DFT results

A (010) film of Sr2Zn3O5 (about 8 Å thick (on the ordered crystal's own axes), with Cd for the outermost Zn) was studied in vdW-DF3-opt1, where its calculated bandgap equals 1.17 eV.